At the r2SCAN+rVV10 level, a vacuum-separated HfO$_{2}$ (010) slab containing 6 cation planes and constructed from the nonpolar orthorhombic structure (space group Pbcn) (indexed on a 4.9 × 5.7 × 5.2 Å cell, with 1 H2O taken up on each face per 25 Å² cell) (remark: not checked against measurements; it may have no barrier to the lower form; sensitive to the arrangement of H; only metastable; the k-mesh can miss a band edge) shows an average ionization potential of the two surfaces of 7.10 eV, an average electron affinity (EA) of the top and bottom surfaces of 1.89 eV and a theoretical energy band gap (counting any surface states) of 5.2 eV.

According to one-shot HSE06 on r2SCAN+rVV10 orbitals and geometries, a free-standing (100) film of 6 cation layers cut from polar orthorhombic (Pca21) Hf0.5Zr0.5O2 (polar axis c, Hf and Zr in alternate planes, 1×2 cell, bare, doped with 1 La for Hf and 1 F for O per 51 Å² cell, dopants in the second cation layer at the face with the lower vacuum level before doping) (remark: not checked against measurements; the k-mesh can miss a band edge) has an ionisation energy at the face with the higher vacuum level before doping of 8.36 eV, a vacuum level minus VBM at the face whose vacuum level was lower before doping of 8.75 eV, a χ, face with the higher vacuum level pre-doping of 2.98 eV, an electron affinity at the face with the lower vacuum level before doping of 3.38 eV and a theoretical energy band gap (counting any surface states) of 5.4 eV.

At the one-shot HSE06 on r2SCAN+rVV10 orbitals and geometries level, a free-standing Hf$_{0.5}$Zr$_{0.5}$O$_{2}$ slab (parent phase: tetragonal P42/nmc, orientation: (101), cation layers: 6) (indexed on a 3.6 × 3.6 × 5.2 Å cell, Hf and Zr in alternate planes, bare, doped with 2 Sc for Hf and 1 O vacancy per 45 Å² cell, dopants in the outermost cation layer) (remark: not checked against measurements; the doped film is only metastable; the k-mesh can miss a band edge) shows an IP (surface near the dopants) of 7.40 eV, an ionisation energy of the far face of 7.65 eV, an electron affinity χ on the dopant side of 2.01 eV, an E$_{EA}$ at the face opposite the dopant side of 2.25 eV and a theoretical energy band gap (counting any surface states) of 5.4 eV.

According to one-shot HSE06 on r2SCAN+rVV10 orbitals and geometries, a freestanding (001)-oriented ZrO$_{2}$ thin film 6 cation layers thick, cut from the ferroelectric orthorhombic Pca2_1 phase (polar axis c, 1×2 cell, with 2 × (OH⁻ added on the positive face and H⁺ added on the negative face), doped with 1 N for O and 1 F for O per 53 Å² cell, dopants in the outermost cation layer at the polarization's positive face) (remark: not checked against measurements; includes a lasting rearrangement of the host; sensitive to the arrangement of H; the k-mesh can miss a band edge) has an ionization energy (IE) of the surface toward which the polarization points of 7.07 eV, a VBM depth below the vacuum level of the negative polar face of 6.66 eV, an EA of the positively polarized surface of 1.83 eV, an EA (negative polar face) of 1.42 eV and a theoretical energy band gap (counting any surface states) of 5.2 eV.

At the r2SCAN+rVV10 level, anatase TiO$_{2}$ (101) (bulk I41/amd, free-standing slab, 6 cation layers) (2×1 cell, bare, doped with 2 La for Ti and 1 O vacancy per 39 Å² cell, dopants in the outermost cation layer) (remark: not checked against measurements; the k-mesh can miss a band edge) shows an IP (surface near the dopants) of 6.32 eV, an ionisation energy of the far face of 7.36 eV, an electron affinity χ on the dopant side of 3.98 eV, an E$_{EA}$ at the face opposite the dopant side of 5.02 eV and a theoretical energy band gap (counting any surface states) of 2.3 eV.